Compound; Space group; System; Method; Calculated band gap E_g [eV]
InNbO4; C2/m, No. 12; -; optB88-vdW; 3.50
Mg2HgSSe2; P3m1; -; r2SCAN; 1.11
GeSi3; P2/m, No. 10; -; HSE06; 1.03
Rh2PdAuNi4Ge4; I4mm; -; HSE06; 0.00
In2SnGeTe4; P2/m, No. 10; -; HSE06; 0.00
Ca3Al2As4; C2/c; +2.4% biaxial strain in the (010) plane, other dimensions held; GLLB-SC; 2.43
antiperovskite Ca3SnO; Pm-3m, No. 221; (111)-plane biaxial strain: +0.75%; HSE06; 0.41
Ti3WO8; Immm, No. 71; -; r²SCAN+D3(BJ)-ATM; 0.00
KZrF5; Immm, No. 71; -1.5% (001) biaxial strain, out-of-plane dimension fixed; HSE06; 8.32
LaZrBiO6; P312; -; LDA; 2.02
SrAg2GaSn; I4mm, No. 107; -; HSE06; 0.00
Cs2H2FCl3; Fmm2, No. 42; -; LDA; 4.81